Calculated properties

formula; symmetry; case; functional; remark; result; measured
Cs₂TiCl₆; No. 164; -; r2SCAN; -; calculated minimum vertical band gap 2.561 eV; -
Hf2TiZr6Ag3; Cmmm; -; PBEsol; -; volume per atom 20.2 Å^3/atom; -
InSnSe₃; No. 162; -; r2SCAN+D3(BJ); -; lowest optical phonon frequency at Γ (imaginary shown as negative) 47.52 1/cm; -
Hg₅S₃SeTe; No. 160; -; r2SCAN; -; lowest optical phonon frequency at Γ (imaginary shown as negative) 13.87 1/cm; -
Ti₂NbMoN₂; No. 99; -; HSEsol; -; density of states within about 0.4 eV of the Fermi energy 0.361 states/eV per atom; -
SrZn₂P; No. 119; -; r2SCAN; -; volume per atom 21.8 Å^3/atom; -
NbW₂C₂N; No. 38; -; PBEsol; -; volume per atom 10.4 Å^3/atom; -
ordered AlAs₀.₇₅Sb₀.₂₅; No. 156; -; r2SCAN; without LO-TO splitting; maximum zone-center phonon frequency (no LO-TO splitting) 381 1/cm; -
Ba2CdTeO6; R-3; -; r2SCAN+D3(BJ)-ATM; -; electron band mass 0.28 m_0; -
Pt6AlGe; I-42m; -; rev-vdW-DF2; -; calculated E_gap 0.00 eV; -
TaBiO₅; No. 85; -; optB88-vdW; -; electron band mass 0.50 m_0; -
Y₃Rh₂Ag; No. 123; -; r2SCAN; -; electrical resistivity at 300 K 13.8 μΩ cm; -
Sc2InGaS6; Pm; -; optB88-vdW; -; enthalpy of formation -1.46 eV per atom; -
V₂B; No. 140; -; r2SCAN; -; "mass density 5.996 g cm⁻³; average distance from each atom to its closest neighbor 2.249 angstrom; a-axis lattice constant 5.326 angstrom; length of lattice vector c 4.400 angstrom; average distance between V and its 15 nearest neighbours 2.612 angstrom"; -
BaCdPb; No. 194; -; HSE06; -; lowest optical phonon frequency at Γ (imaginary shown as negative) -28.80 1/cm; -
Ca3SnF2; Cmcm; +1.6% biaxial strain in the (001) plane; r2SCAN+D3(BJ); without LO-TO splitting; maximum zone-center phonon frequency (no LO-TO splitting) 415 1/cm; -
2H-SnS2; P-3m1; +3.6% shear strain between [0001] and [11-20]; rev-vdW-DF2; -; "E_strained − E_unstrained 0.960 meV/atom; shear stress τ 0.372 GPa"; -
NbW₂CN₂; No. 38; -; PET-OMAD-S (machine-learned potential); without LO-TO splitting; maximum zone-center phonon frequency (no LO-TO splitting) 657 1/cm; -
LiCu₂Ge; No. 225; -; r2SCAN; -; electrical resistivity at 300 K 7.1 μΩ cm; -
BaNi₃; No. 166; +2% uniaxial strain along [0001], other dimensions held; OFR2; -; "density of states within about 0.2 eV of the Fermi energy 0.903 states/eV per atom; Fermi-surface average of vF 2.864 10⁵ m/s; E_strained − E_unstrained 2.536 meV/atom; σ (uniaxial, tension positive) 2.512 GPa"; -
KClF₂; No. 12; -; RS-DDH; -; calculated E_gap 8.24 eV; -
Ba₂LaZrO₆; No. 12; -; PBEsol; -; volume per atom 16.4 Å^3/atom; -
BeCd₅S₄Se₂; No. 8; -; PBEsol; -; bulk modulus K 60 GPa; -
PtAgIn6; P-6m2; -; r2SCAN; doubtful: it relaxed to a cell whose proportions differ from the given one's by over 8%; enthalpy of formation -0.02 eV per atom; -
ordered Sc₀.₇₅Ga₀.₂₅N; No. 47; +0.8% biaxial strain in the (010) plane; PBEsol; -; "E_strained − E_unstrained 1.676 meV/atom; mean in-plane stress (negative in compression) 3.321 GPa"; -
YFI₂; No. 194; +3% biaxial strain in the (11-20) plane; HSE06+BSE; -; "binding energy of the lowest zero-momentum exciton 0.551 eV; energy of the first bright exciton 3.036 eV; refractive index n at 589 nm with electron-hole interaction 2.248"; -
CaB₂S₄; No. 66; -; LDA; -; volume per atom 16.9 Å^3/atom; -
As₂O₃; No. 159; at 5 GPa; r2SCAN; -; calculated E_gap 2.91 eV; As2O3 (monoclinic, P21/c) at ambient pressure: band gap 4.0 eV
V2Cr3; I4/mmm; +0.5% biaxial strain in the (110) plane; LDA; -; volume per atom 11.5 Å^3/atom; -
InGa₅Sb₆; No. 146; +1% biaxial strain in the (0001) plane; PET-OMAD-S (machine-learned potential); without LO-TO splitting; maximum zone-center phonon frequency (no LO-TO splitting) 207 1/cm; -
YAgTeSe; Cmm2; -; TASK; -; calculated E_gap 1.49 eV; -
TiTaNb₂Ge₂; No. 99; -; PBEsol+SOC; -; density of states within about 0.2 eV of the Fermi energy 0.505 states/eV per atom; -